ωB97M-V//ωB97X-D3(BJ) run on gas-phase dissociation Ir(OMe)3⁻ → Ir(OMe)2 + OCH3⁻ (remark: not checked against measurements; a ground state's spin is unsure) finished: dissociation energy at 0 K = 2.57 eV
ωB97M-V//ωB97X-D3(BJ) run on gas-phase dissociation MoCp2(NH2)⁻ → MoCp2 + NH2⁻ (remark: not checked against measurements) finished: dissociation energy at 0 K = 2.20 eV